DFT results

amorphous Al₂O₃ film surface with an areal OH density of 7.2/nm², reaction AlMe3 → AlMe2* + Me* (AlMe3 = trimethylaluminium) at a full inhibitor layer of bis(dimethylamino)dimethylsilane (bound by SiMe2(NMe2)2 + H* → SiC4H12N* + C2H7N; 1.8 per nm²), less one molecule per cell,, 1.11 nm² cell
functional: r²SCAN+rVV10
remark: one patch of a glass that a learned potential made; the slab has a lower form
shorter of the two Al-O distances involved in the reaction at the transition state: 1.78 angstrom
longer of the two reacting Al-O distances at the TS: 2.87 angstrom
shorter of the two C-Al distances involved in the reaction at the transition state: 2.08 angstrom
longer of the two reacting C-Al distances at the TS: 2.41 angstrom

aluminum nitride (AlN), nitrogen antisite on the aluminum site, net spin 0 μB at charge 0 and 1 μB at charge -1, in a metastable form at charge -1
functional: r²SCAN
remark: a lower electronic state was found; the carrier changes its orbital on the way; from an extrapolated curve; such barriers missed their lab check, and real ones can be far lower
classical electron capture barrier at charge 0 from the configuration coordinate diagram: 0.02 eV